Computed values

low-density amorphous InGaZnO₄ (5.24 g/cm³), Zn atom (bonded to 4 O; 3.59 Å from the defect) at interstitial H (charge -1; as H on metal; nearest metals Zn at 1.6 Å, Zn at 1.7 Å, Ga at 2.7 Å, Zn at 3.1 Å and In at 3.1 Å) by HSE06 on r²SCAN geometries (remark: such values missed their lab check; a learned potential made the glass; usually not the lowest form at this charge) => nuclear quadrupole coupling constant C_Q of ⁶⁷Zn 18.6 MHz
single oxygen vacancy flanked by 2 N that substitute for 2 O, near the interface of amorphous SiO₂ on amorphous InGaZnO₄, 0.8 Å into the a-InGaZnO₄ from interface 1 by r2SCAN meta-GGA (remark: one site in one model; one charge is only metastable; includes a wider rearrangement of the stack; an unsure charge correction; the same calculation in HSE06 missed its lab check) => Fermi level above the amorphous InGaZnO₄ VBM at which charge states +4 and +3 have equal formation energy 1.82 eV